Within DFT (PBEsol), As substituting for Te (site 1 of 2) in Mg3STe2 (#156) (1 in every 8 substituted) (remark: doubtful: the moment doesn't fit the electron count, so bands are partly filled on this k-mesh) is found to have a cell spin magnetic moment of 0.556 μ_B and a highest spin magnetic moment among all atomic sites of 0.147 μ_B.

Within PET-OMat-S+D3(BJ) (machine-learned potential), MoSeTe (#8) is found to have a polycrystalline shear modulus in the Voigt-Reuss-Hill approximation of 32.39 GPa, an isotropic Young's modulus in the Voigt–Reuss–Hill (VRH) scheme of 81.05 GPa and a Poisson's ratio ν_H in the Hill approximation of 0.251.

Neutral antisite Ti on the Zr sublattice in zirconium titanium nitride ZrTi2N3 (#164) (24-atom supercell, referenced to the pure elements) was studied in optB88-vdW (remark: doubtful: it includes the strain energy of another functional's geometry), where its formation energy equals -0.06 eV.

Within MACE-MPA-0 (machine-learned potential), Al2Si2O7 (#15) is found to have a mean atomic volume of 10.9 Å³ per atom.